Calculated properties

Compound & Space group & Case & Method & Surface formation energy [J/m^2] \\
\hline
tetragonal NiCuAl₂ & P4/mmm & (110) facet, film thickness 4.1 Å & PET-OMat-S (machine-learned potential) & 1.28 \\